First-principles data

| crystal | system | theory | attractive force drawing H back to the surface after 2.13 fs [eV/Å] | attractive force drawing H back to the surface after 4.93 fs [eV/Å] | attractive force drawing H back to the surface after 9.13 fs [eV/Å] | attractive force drawing H back to the surface after 15.16 fs [eV/Å] |
|---|---|---|---|---|---|---|
| H-terminated Si(100)-(2×1) (one H per dimer atom) after addition of 0.8 HF per nm² | recoil ejection of H from the surface, individual trajectory of hydrogen recoiling perpendicularly outward from 0.01 Å below the slab's highest atom, initial kinetic energy 3.705 eV, 1 H–Si bond to the surface, 0 K, 1.18 nm² cell | r2SCAN molecular dynamics | 2.90 | 2.40 | 0.81 | 0.34 |